aqueous [Ge(C6H5O3)(OH)4]⁻, octahedral, singlet, ligand bound by 1 carbonyl O and 1 phenolic O; ligand, in any protonation state: maltolate / ωB97M-V/SMD//B3LYP-D4 with no outer waters / intrinsic atomic orbital charge on Ge 1.65 e / intrinsic atomic orbital charge on the maltolate ligand -0.42 e / mean intrinsic atomic orbital charge per hydroxide ligand -0.56 e / intrinsic atomic orbital charge on the most positive H 0.385 e